When IrCu3 [C2/m] ((001)-plane biaxial strain: +1%) is calculated with DFT-LDA, the calculated energy gap is 0.00 eV.
When Cd2In3MnS8 [R-3m] is calculated with r²SCAN, the magnetic moment is 0.29 μ_B/atom.
We ran DFT-LDA on Sn2SSe [Pmc21] and found that its calculated energy gap is 0.47 eV.
When BaSrSn4 [P2/m] is calculated with WC, the volume per atom is 33.6 Å³ per atom.
We ran r²SCAN on CuSn2Sb3 [Cm] ((001)-plane biaxial strain: -1%) and found that its distance from Cu to its farthest first-shell neighbor is 2.562 Å and its ε⊥ (normal to the (001) plane) is 0.638 %.
When SrCrO2 [P4/mmm] is calculated with GGA-PBEsol (remark: not the ground state), the density of states within about 0.2 eV of the Fermi energy is 0.734 states/eV per atom, the average Fermi velocity is 2.219 10⁵ m/s, the DOS spin polarization near EF is 71.94 %, the Hill-averaged shear modulus GH is 67.33 GPa, the VRH-averaged elastic modulus E is 170.1 GPa and the C11 is 235.4 GPa.
We ran GGA-PBEsol on Sn4GeSi3 [Cm] and found that its volume per atom is 27.2 Å³ per atom.
When RuCu3Al5 [I-4m2] is calculated with PBEsol+DMFT, the maximum PM-phase persistent d-shell moment is 0.260 μ_B, the max. instantaneous d moment is 1.525 μ_B and the mass enhancement factor is 1.147.
When M'-LuTaO4 [P2/c] (-0.75% biaxial strain in the (010) plane) is calculated with r²SCAN, the directionally averaged hole effective mass (harmonic mean) is 2.134 m_e, the median of the energy distribution of optical transitions is 9.339 eV, the strain energy is 2.004 meV/atom and the mean biaxial stress (tension positive) is -2.886 GPa.
We ran rev-vdW-DF2 on Sc2Rh4CdAl [P4/mmm] (at the lattice parameters of Sc2Rh4TlAl) and found that its density of states within about 0.2 eV of the Fermi energy is 0.334 states/eV per atom.
When NiZr4N5 [I4/m] is calculated with PBEsol+DMFT, the maximum PM-phase persistent d-shell moment is 0.910 μ_B and the max. instantaneous d moment is 1.025 μ_B.
When B2 MnPd [Pm-3m] (+2.4% biaxial strain in the (001) plane, other dimensions held) is calculated with HSE (remark: not the ground state; doubtful), the strain energy is 8.692 meV/atom.
We ran r²SCAN on CsCrSO6 [P312] (magnetic ordering: UUD) and found that its maximum atom-resolved spin moment is 1.202 μ_B and its E − E(FM start) is 0.317 meV per Cr atom.
When Ba3OS2 [P-3m1] (P3m1 site ordering, fraction of unlike pairs = 33%) is calculated with LDA (VWN) (remark: doubtful: it includes the strain energy of another functional's geometry), the configurational energy relative to the ordered P-3m1 structure containing 33% unlike pairs is 0.009 meV/atom.
We ran TM on TaAl5 [R32] and found that its formation energy from the elements is -0.19 eV/atom.
When AgInSe2 [R-3m] (+1% uniaxial strain along [11-20]) is calculated with r²SCAN, the lattice parameter a is 3.966 Å, the length of lattice vector c is 19.82 Å, the theoretical density is 6.977 g/cm3 and the ⟨ε⊥⟩ is -0.317 %. When AgInSe2 (α-NaFeO2 type, R-3m) is measured, a = 3.947, c = 19.884 Å (300 K, high-pressure phase, metastable at 1 bar). When unstrained AgInSe2 (chalcopyrite, I-42d) is measured, the density is 5.81 g/cm³ (X-ray).
We ran r²SCAN on LiPtPd2 [P4/mmm] (on the lattice of MgPtPd2) and found that its bulk modulus B is 108 GPa.
We ran HSE on Mg2In4AlZnSn4 [I222] (remark: doubtful) and found that its density of states within about 0.4 eV of the Fermi energy is 0.310 states/eV per atom.
When LuGaSn2 [P4/nmm] is calculated with GGA-PBEsol, the volume per atom is 22.2 Å³ per atom.
We ran vdW-DF-cx on Mg3IrO6 [R-3] (remark: doubtful: a missing or small moment may come from starting with too little spin, or none) and found that its density of states within about 0.4 eV of the Fermi energy is 0.620 states/eV per atom.
When Ba3Sr5Ti8O24 [P4/mmm] ((110)-plane biaxial strain: -1.5%) is calculated with r²SCAN, the strain energy is 7.339 meV/atom and the mean biaxial stress (tension positive) is -6.209 GPa.
When Cd3HgSeTe3 [P3m1] is calculated with PET-OMat-S (machine-learned potential), the volume per atom is 34.8 Å³ per atom.
We ran r²SCAN on Sr2PtCoSi2 [P-4m2] ((001)-plane biaxial strain: -0.8%) and found that its lattice parameter a is 3.918 Å, its length of lattice vector c is 9.289 Å, its theoretical density is 5.654 g/cm3, its average nearest-neighbor distance is 2.625 Å, its minimum first-shell distance around Sr is 3.163 Å and its distance from Sr to its farthest first-shell neighbor is 3.447 Å.
When C6H5AsO3 [P21/m] (at a pressure of 1 GPa) is calculated with HSE06+D3 (remark: doubtful), the directionally averaged hole effective mass (harmonic mean) is 2.667 m_e.